* HfNbC2 in P4/mmm: PET-OMAD-S (machine-learned potential) lowest optical phonon at the zone centre (negative if imaginary) 178.2 cm⁻¹
* orthorhombic ordered Ge0.5Si0.5O2 in Cmmm, (001) biaxial strain, ε_∥ = +2%, ε_⊥ = 0: HSE03 computed band gap 4.21 eV
* Cs2WI6 in Fm-3m: DFT (PBEsol) volume 39.4 Å³ per atom
* monoclinic InGa3Al2As6 in C2: GLLB-SC computed smallest direct gap 1.152 eV
* tetragonal ScBN2 in P4/mmm: PET-OMAD-S (machine-learned potential) volume 9.1 Å³ per atom
* trigonal ordered Sn1.5Ge0.5C in P3m1: DFT (PBEsol) density 6.411 g/cm³, mean distance to the nearest neighbour 2.325 Å, lattice constant a 3.551 Å, lattice constant c 21.48 Å, mean distance from the Sn site to its first shell of neighbours 2.337 Å
* monoclinic ordered Ge1.5Si1.5N4 in C2, (100) biaxial strain, ε_∥ = -3%, ε_⊥ = 0: DFT (PBEsol) mean distance to the nearest neighbour 1.734 Å, shortest distance from Si to its first shell of neighbours 1.705 Å, longest distance from Si to its first shell of neighbours 1.732 Å
* cubic ordered Sn0.75Si0.25C in P-43m, (001) biaxial strain, ε_∥ = +1.6%, ε_⊥ = 0: LAK hole mass (harmonic mean over directions) 0.439 m_e, energy relative to the unstrained cell 7.965 meV/atom, mean in-plane stress, positive in tension 5.247 GPa
* 1T-platinum ditelluride, ε_[0001] = +2%, uniaxial: r2SCAN+D3(BJ) density of states within about 0.2 eV of the Fermi level 0.389 states/eV per atom, mean Fermi velocity 5.455 10⁵ m/s, energy relative to the unstrained cell 0.895 meV/atom, uniaxial stress, positive in tension 0.606 GPa
* cubic Y4PS3 in Pm-3m: PET-MAD-S 1.6 (machine-learned potential) volume 21.5 Å³ per atom
* wurtzite indium monoarsenide, -3% equibiaxial strain in (0001): DFT-LDA energy relative to the unstrained cell 20.87 meV/atom, mean in-plane stress, positive in tension -4.120 GPa
* trigonal ordered Sn0.125Ge0.25Si0.625 in P3m1, -1.6% equibiaxial strain in (0001): PET-OMat-S (machine-learned potential) energy relative to the unstrained cell 5.793 meV/atom, mean in-plane stress, positive in tension -2.566 GPa
* zinc-blende ZnO, ε_[111] = +0.8%, uniaxial: rigid-ion Morse (force field) energy relative to the unstrained cell 0.424 meV/atom, uniaxial stress, positive in tension 1.479 GPa
* tetragonal MgSn5O6 in P4mm, -1.5% equibiaxial strain in (001): r2SCAN+rVV10 (remark: doubtful: the gap is so narrow that the bands may be inverted) hole mass (harmonic mean over directions) 1.109 m_e
* monoclinic ordered PtS0.5Se0.5Te in Pm: optB88-vdW lowest optical phonon at the zone centre (negative if imaginary) 84.06 cm⁻¹
* orthorhombic lead monoselenide in Cmcm: DFT (PBEsol) computed smallest direct gap 0.695 eV [experiment: PbSe (rocksalt, Fm-3m): smallest direct gap = 0.29 eV (300 K, direct)]
* orthorhombic TiSi2O6 in C222: DFT (PBE) density 2.308 g/cm³, mean distance to the nearest neighbour 1.650 Å, lattice constant a 5.179 Å, lattice constant b 9.493 Å, lattice constant c 5.855 Å, mean distance from the Ti site to its 4 nearest neighbours 1.814 Å
* monoclinic Cu7In3 in C2, ε_[010] = +2%, uniaxial: PW91 density of states within about 0.2 eV of the Fermi level 0.273 states/eV per atom
* monoclinic Sb2SeTe2 in C2/m, +1% equibiaxial strain in (001): DFT (PBEsol) energy relative to the unstrained cell 0.953 meV/atom, mean in-plane stress, positive in tension 0.530 GPa
* In3Ga3Se2STe3, free-standing 2D crystal: PBE0+D3(BJ)-ATM (remark: doubtful) electron affinity 3.89 eV
* hexagonal YNbSe4 in P-6m2: PBE+D3(BJ) (remark: without LO-TO splitting) highest zone-center phonon frequency 256 cm⁻¹
* orthorhombic TaMo2 in Fmmm: revTPSS density of states within about 0.2 eV of the Fermi level 0.528 states/eV per atom, mean Fermi velocity 7.305 10⁵ m/s
* tetragonal scandium orthoniobate in I-4m2: DFT (PBEsol) (remark: without LO-TO splitting) highest zone-center phonon frequency 654 cm⁻¹
* hexagonal B2NP in P-6m2: GLLB-SC hole mass (harmonic mean over directions) 0.118 m_e